| Crystal | Symmetry | System | Theory | Remark | Result |
|---|---|---|---|---|---|
| silicon (001)-2x1 passivated with chlorine except at the sites involved | - | reaction SiH2Br2(g) → SiH2Br* + Br* (dissociative adsorption) at the two atoms of one dimer (bare Si and bare Si), 2.36 nm² cell | HSE06-D3(BJ)//r²SCAN+rVV10 with a ωB97M-V cluster correction | not checked against measurements | adsorption energy before reaction (negative if bound) -0.92 eV; reaction energy (from the separated reactants to the product) -2.51 eV |
| tantalum (Ta) | Im-3m | phosphorus atoms randomly occupying tantalum lattice sites, 12.0 per 100 lattice sites | r²SCAN on PBEsol geometries | the lattice partly rebuilt itself on relaxing | density of states at the Fermi level 0.81 states/(eV atom) |